DFT results

* GdV(PO4)2 (C2): r2SCAN+U largest spin magnetic moment in an atom-centered sphere 6.88 μ_B
* C10H10Cu2O12 (P21/c): r2SCAN+rVV10 shortest H–O distance 0.98 Å, shortest H–C distance 1.08 Å, shortest C–O distance 1.25 Å, distance between nearest carbon atoms 1.39 Å, shortest Cu–O distance 1.93 Å